First-principles data

With HSE06 on r²SCAN geometries, we obtain for a Zn atom (bonded to 4 O at 1.91 to 2.24 Å) in non-crystalline InGaZnO4 formed by cooling at 3 kelvin per picosecond (defect-free, quenched sample 3) (remark: such values missed their lab check; a learned potential made the glass; the sign means little, as η is near 1) a ⁶⁷Zn quadrupolar coupling constant C_Q of -33.5 MHz.
With LAK on r²SCAN geometries, we obtain for a Zn atom (bonded to 3 O; to 4 O without the defect; 1.77 Å from the defect) at an O vacancy (charge 0; the missing O was bonded to 2 In, 1 Ga and 1 Zn; nearest metals Zn at 1.8 Å, In at 1.8 Å, Ga at 2.3 Å, In at 2.6 Å and Zn at 3.3 Å) in amorphous In-Ga-Zn oxide (In:Ga:Zn = 1:3:6) (remark: such values missed their lab check; a learned potential made the glass; it may ionize in a larger cell) a ⁶⁷Zn quadrupolar coupling constant C_Q of 34.7 MHz.
With LAK on r²SCAN geometries, we obtain for a Zn atom (bonded to 4 O; 2.59 Å from the defect) at an O vacancy holding one H (charge -1; as H on metal; the missing O was bonded to 1 In and 3 Zn; nearest metals In at 1.4 Å, Zn at 1.8 Å, Zn at 2.1 Å, Zn at 2.7 Å and Zn at 3.3 Å) in amorphous In-Zn oxide (In:Zn = 1:3) (remark: such values missed their lab check; a learned potential made the glass; it may ionize in a larger cell; metals trap two of the electrons, and in HSE06 such forms are almost never as stable as charge +1; the sign means little, as η is near 1) a ⁶⁷Zn quadrupolar coupling constant C_Q of 23.4 MHz.
Calculations on a Zn atom (bonded to 4 O at 1.90 to 2.16 Å) in non-crystalline In–Ga–Zn oxide with [In]:[Ga]:[Zn] = 2:1:1 (defect-free, quenched sample 5) with r²SCAN with semicore states (remark: such values missed their lab check; a learned potential made the glass) yield a ⁶⁷Zn quadrupolar coupling constant C_Q of -26.7 MHz.
Calculations on a Zn atom (bonded to 4 O; 3.58 Å from the defect) at an O vacancy holding one H (charge +1; as H on metal; the missing O was bonded to 3 In and 1 Zn; nearest metals Zn at 1.8 Å, In at 2.2 Å, In at 2.4 Å, In at 2.6 Å and In at 3.2 Å) in amorphous In-Ga-Zn oxide (In:Ga:Zn = 2:1:2) with HSE06 on r²SCAN geometries (remark: such values missed their lab check; a learned potential made the glass) yield a ⁶⁷Zn quadrupolar coupling constant C_Q of -27.5 MHz.
With DFT-r2SCAN, we obtain for a Zn atom (neighbours O at 1.90, 1.92, 1.93 and 2.14 Å; nearest metal Zn at 2.84 Å; 2.73 Å from the defect) at interstitial H (charge +1; as a hydroxyl; nearest metals Ga at 2.5 Å, Zn at 2.7 Å, In at 2.8 Å, Ga at 3.4 Å and Ga at 3.4 Å) in amorphous In-Ga-Zn oxide (In:Ga:Zn = 1:3:2) (remark: such values missed their lab check; a learned potential made the glass) a ⁶⁷Zn quadrupolar coupling constant C_Q of 29.8 MHz and a ηQ of 0.59.
With r²SCAN with semicore states, we obtain for a Zn atom (bonded to 4 O at 1.93 to 2.06 Å) in gallium zinc oxide (amorphous, 1 Ga per 1 Zn) (defect-free, quenched sample 1) (remark: such values missed their lab check; a learned potential made the glass) a ⁶⁷Zn quadrupolar coupling constant C_Q of -16.4 MHz.
With HSE06 on r²SCAN geometries, we obtain for a Zn atom (neighbours O at 1.89, 1.91, 1.96 and 2.13 Å; nearest metal Zn at 2.74 Å; 2.26 Å from the defect) at interstitial H (charge +1; as a hydroxyl; nearest metals Zn at 2.2 Å, Zn at 2.3 Å, Zn at 2.4 Å, In at 2.8 Å and In at 2.9 Å) in non-crystalline In–Ga–Zn oxide with [In]:[Ga]:[Zn] = 5:1:6 (remark: such values missed their lab check; a learned potential made the glass) a ⁶⁷Zn quadrupolar coupling constant C_Q of 28.5 MHz and a ηQ of 0.75.
With HSE06 on r²SCAN geometries, we obtain for a Zn atom (bonded to 4 O at 1.93 to 2.00 Å) in amorphous In-Ga-Zn oxide (In:Ga:Zn = 3:1:2) (defect-free, quenched sample 1) (remark: such values missed their lab check; a learned potential made the glass) a ⁶⁷Zn quadrupolar coupling constant C_Q of 21.9 MHz.
Calculations on a Zn atom (bonded to 5 O at 1.92 to 2.42 Å) in indium zinc oxide (amorphous, 1 In per 5 Zn) (defect-free, quenched sample 1) with DFT-r2SCAN (remark: such values missed their lab check; a learned potential made the glass) yield a ⁶⁷Zn quadrupolar coupling constant C_Q of 16.6 MHz and a ηQ of 0.51.
Calculations on a Zn atom (bonded to 4 O; 2.47 Å from the defect) at interstitial H (charge +1; as a hydroxyl; nearest metals Zn at 2.2 Å, Zn at 2.5 Å, Zn at 2.5 Å, In at 2.7 Å and Zn at 3.1 Å) in non-crystalline In–Ga–Zn oxide with [In]:[Ga]:[Zn] = 1:1:2 with HSE06 on r²SCAN geometries (remark: such values missed their lab check; a learned potential made the glass) yield a ⁶⁷Zn quadrupolar coupling constant C_Q of -13.2 MHz.
Calculations on a Zn atom (bonded to 4 O; 3.38 Å from the defect) at an O vacancy holding one H (charge +1; as H on metal; the missing O was bonded to 2 In, 1 Ga and 1 Zn; nearest metals In at 2.1 Å, In at 2.3 Å, Ga at 2.3 Å, Zn at 3.0 Å and Zn at 3.4 Å) in non-crystalline In–Ga–Zn oxide with [In]:[Ga]:[Zn] = 2:1:3 with DFT-r2SCAN (remark: such values missed their lab check; a learned potential made the glass) yield a ⁶⁷Zn quadrupolar coupling constant C_Q of 21.4 MHz and a ηQ of 0.57.
With HSE06 on r²SCAN geometries, we obtain for a Zn atom (bonded to 4 O at 1.96 to 2.00 Å) (the 2nd highest in coupling of 3 such) in amorphous In-Zn oxide (In:Zn = 1:2) (defect-free, quenched sample 1) (remark: such values missed their lab check; a learned potential made the glass) a ⁶⁷Zn quadrupolar coupling constant C_Q of 16.4 MHz.
With DFT-r2SCAN, we obtain for a Zn atom (bonded to 4 O; 3.60 Å from the defect) at an O vacancy (charge 0; the missing O was bonded to 3 In; nearest metals In at 1.7 Å, In at 1.8 Å, In at 2.2 Å, In at 3.2 Å and Ga at 3.6 Å) in non-crystalline In–Ga–Zn oxide with [In]:[Ga]:[Zn] = 3:1:1 (remark: such values missed their lab check; a learned potential made the glass) a ⁶⁷Zn quadrupolar coupling constant C_Q of 22.7 MHz and a ηQ of 0.48.
Calculations on a Zn atom (bonded to 4 O; 3.58 Å from the defect) at an O vacancy (charge 0; the missing O was bonded to 1 In, 1 Ga and 1 Zn; nearest metals Ga at 1.4 Å, In at 1.8 Å, Zn at 2.5 Å, In at 3.5 Å and In at 3.5 Å) in non-crystalline In–Ga–Zn oxide with [In]:[Ga]:[Zn] = 1:1:4 with LAK on r²SCAN geometries (remark: such values missed their lab check; a learned potential made the glass) yield a ⁶⁷Zn quadrupolar coupling constant C_Q of 25.3 MHz.